Formula & Space group & System & Theory & γ_surf [J/m^2] \\
\hline
luzonite-type In0.75Ga0.25As (110) & #215 & - & r2SCAN+rVV10 & 0.71 \\
rhombohedral Pd3Tl2S2 (palladium thallium sulfide) & #166 & (0001) face & RPBE & 0.06 \\
orthorhombic Ag2S3 (silver sulfide) & #43 & (131) face & r²SCAN & 0.24 \\
monoclinic Zr6Co2N (zirconium cobalt nitride) & #14 & (10-2) face, no spin & r²SCAN & 1.92 \\
tetragonal RbCu4S3 (rubidium copper sulfide) & #123 & (102) face & r²SCAN & 0.27 \\
orthorhombic Bi2SeS2 (100) & #62 & - & r²SCAN & 0.14 \\
Co6Si2B & P-62m & (11-21) surface & r²SCAN & 2.25 \\
PaSbO5 & Cmce & (011) surface & r²SCAN & 1.00 \\
monoclinic Ag2HgGeTe3Se (001) & #8 & - & r2SCAN+rVV10 & 0.35 \\
SrPd2Si2 & I4/mmm & (112) surface & r²SCAN & 0.99 \\
monoclinic Lu7Y8CoO16(O2)8 (012) & #8 & - & r²SCAN & 0.96 \\
ZnSO4 & I-4 & (112) surface & r2SCAN+rVV10 & 0.62 \\